DFT results

r²SCAN predicts that a perfect crystal of hcp Ru (uniaxial tensile strain perpendicular to (11-21) at 0 K, no Poisson contraction or shear, minimal cell precluding slip, positive in tension) has a σn at ε = 30% of 41.9 GPa.
r²SCAN predicts that a B_C-B_Si pair in 4H-SiC (4H polytype, charge 0, Cs symmetry, atom: the defect's B nearest to C, with 3 C as neighbours) has a highest single-atom vibrational wavenumber with all other atoms frozen of 742 1/cm, an Einstein wavenumber along the intermediate principal axis (all other atoms fixed) of 727 1/cm and a lowest principal Einstein frequency of the atom with the rest of the lattice held fixed of 582 1/cm.
transition-state theory on r2SCAN+rVV10 gives a single Hf adatom at an A step (with a square microfacet) of Cu(111) (remark: this method missed its lab check on barriers; the adatom is metastable, as it's lower once it enters or rearranges the surface) a hopping rate per path along the step edge, at its foot, at 25 °C of 1.3e+08 s⁻¹, a hopping rate per path along the step edge, at its foot, at 100 °C of 8.7e+08 s⁻¹, a hopping rate per path along the step edge, at its foot, at 250 °C of 7.8e+09 s⁻¹ and a hopping rate per path along the step edge, at its foot, at 400 °C of 2.7e+10 s⁻¹.
PBEsol on r2SCAN+rVV10 geometries gives an unsupported 8-cation-layer (101) slab cleaved from ferroelectric o-ZrO2 (Pca21) (polar axis along c, each face with 1 extra O in peroxide form per 37 Å² surface cell) (remark: not checked against measurements) a bulk energy of the parent phase with respect to monoclinic P21/c bulk of 52.3 meV per cation.
r2SCAN+rVV10 + transition-state theory with a kT/h prefactor predicts that an O dangling bond backed by one Al near the amorphous Al2O3/monolayer MoS2 interface (0.9 Å into the amorphous Al2O3 from interface 2, total charge 0, reaction: O-H + H′2 → O-H′ + HH′) (remark: one path at one site in one model; not checked against measurements) has a base-10 logarithm of the zero-point-corrected forward rate in s⁻¹ at 125 °C of -10.8, a base-10 logarithm of the zero-point-corrected forward rate in s⁻¹ at 400 °C of -0.9, a common logarithm of the zero-point-corrected back-reaction rate in s⁻¹ at 125 °C of -10.8 and a common logarithm of the zero-point-corrected back-reaction rate in s⁻¹ at 400 °C of -0.9.
BEEF-vdW on rev-vdW-DF2 geometries gives an ordered monolayer of the phosphonic acid C18H39O3P (R-PO(OH)2 → RPO3H* + ½ H2, R = octadecyl) on (111) face of bare rhodium (molecules packed at 3.22 per nm², 1 to a cell) (remark: not checked against measurements) a grafting energy per molecule from the vapour onto the ungrafted surface (favourable when negative) of -2.20 eV and a Φ_bare of 5.37 eV.
harmonic transition-state theory on rev-vdW-DF2 predicts that Si3H8* → SiH3SiH2* + SiH3* on TaSi2(10-12) with Si termination and a N(CH3)2 precoverage of 3.9 per nm² (surface cell area 1.53 nm²) (remark: this method missed its lab check on clean surfaces' barriers; the surface itself rearranges; an adsorbed state may be short-lived; the layer rearranges into a higher form than its reference, and a lower one may exist; only an estimate, as no saddle converged) has a 300 °C reverse rate constant per site at unit coverages, log10(k/s⁻¹) of -4.9.
PBE0-D3(BJ) on r2SCAN+rVV10 geometries predicts that one NO molecule in a-SiO2 with a low mass density (diffusion bottleneck in a single cell, its center 2.93 Å from the closest atom of the guest-free glass, closest contact d(N–O) = 2.95 Å) (remark: not checked against measurements; the glass is a bond-switching model; the search can miss sites where the gas takes an electron or reacts; what the saddle joins is unconfirmed; the top is approximate, as no saddle converged) has an energy barrier for permeation from the gas phase to the highest saddle point on the most favourable path through the glass of -0.15 eV and a diffusion activation energy ED (maximum along the most favourable pathway through the glass, measured from the most stable site) of 0.12 eV.
rev-vdW-DF2 predicts that an ordered monolayer of the amine C6H7N (R-NH2 → RNH2*, R = phenyl) on (111) face of bare palladium (molecules packed at 4.36 per nm², 2 to a cell) (remark: r2SCAN+rVV10's magnetism here may be an artefact; not every molecule is bonded to the surface) has an average number of bonds between adsorbate and surface, Nb of 0.5 per molecule and a bond length between the molecule's anchoring N atom and the substrate Pd of 2.16 Å.
HSE06 on r2SCAN geometries gives an O atom (bonded to 2 In and 1 Ga; 3.00 Å from the defect) at an O vacancy holding one H (charge +1; as H on metal; the missing O was bonded to 2 In and 2 Zn; nearest metals Zn at 1.9 Å, In at 2.0 Å, Zn at 2.3 Å, In at 2.4 Å and Ga at 3.4 Å) in melt-quenched amorphous InGaZnO4 (quench rate 3 K/ps) (remark: such values missed their lab check; a learned potential made the glass) a ¹⁷O C_Q of 5.78 MHz.
r2SCAN+rVV10 gives layered hexagonal AlN co-doped with 8.33 cat% Li and 16.7 cat% Si, held flat (unstressed, disorder represented by a single Al36Si8Li4N48 quasirandom cell) an ECN of N of 4.5 and an average bond distance of N to its bonded neighbors of 1.917 Å.
DD-PBE0 on HSE06 geometries predicts that a Bi_Si-Zn_Si pair in Si (charge 0, spin 1/2, about Cs symmetry, nucleus: Si with 4 Si at 2.35 to 2.36 Å, 3.76 Å from the atom with the most spin) (remark: probably depends on the cell's size; the isotropic part lacks core polarization) has an isotropic HFCC of ²⁹Si of -9.23 MHz and a silicon-29 dipolar hyperfine coupling constant (A∥ − A_iso)/2 of -4.30 MHz.
r²SCAN predicts that an O atom (bonded to 1 In and 3 Zn; 3.94 Å from the defect) at interstitial H (charge +1; as a hydroxyl; nearest metals Zn at 2.4 Å, Zn at 2.5 Å, Zn at 2.5 Å, Zn at 2.7 Å and In at 3.2 Å) in amorphous 1:1:4 indium-gallium-zinc oxide (remark: such values missed their lab check; a learned potential made the glass) has a ¹⁷O C_Q of -3.32 MHz and an electric field gradient asymmetry parameter of 0.60.
PBEsol on HSE06 geometries predicts that Mn on Ga's site next to S on N's site in wurtzite GaN (space group P63mc) (charge +1, spin 2, about Cs symmetry, nucleus: Ga with 4 N at 1.93 to 1.96 Å, 3.28 Å from the atom with the most spin, mean of 2 alike) (remark: the isotropic part lacks core polarization) has a Fermi contact term for ⁶⁹Ga of 21.4 MHz and a ⁶⁹Ga anisotropic hyperfine parameter b (A∥ = a + 2b) of 1.25 MHz.
ωB97M-V/SMD//B3LYP-D4 predicts that neutral hydrolysis of the Ge–N bond of GeF3-NH2 (a model cluster for the oxidized germanium nitride surface) in water (3 additional explicit water molecules, pure water, associative mechanism) (remark: this method missed its lab check) has a Gibbs energy change ΔG for forming the prereaction complex from the separated reactants at 25 °C of 27.1 kJ mol⁻¹, a ΔG for forming the first intermediate, an adduct, from the separate reactants at 25 °C of -18.9 kJ mol⁻¹, a ΔG of TS2 vs. separated reactants (H transfer, 25 °C) of -14.4 kJ mol⁻¹, a G(INT2, adduct) − G(separated reactants) at 25 °C of -21.7 kJ mol⁻¹, a G(TS3, 2 H transfers) − ΣG(isolated reactants) at 25 °C of -16.5 kJ mol⁻¹ and a Gibbs energy ΔG at 25 °C of the third intermediate (an adduct) referenced to infinitely separated reactants of -53.4 kJ mol⁻¹.
rev-vdW-DF2 predicts that the reaction Zr(CH3O)(MeCp)2* → Zr(MeCp)2* + CH3O* on Si-terminated ZrSi2(021) (axes c < a < b) (remark: this method puts whole depositions too far uphill) has a surface reaction energy ΔE, each adsorbate in its own cell of -0.60 eV.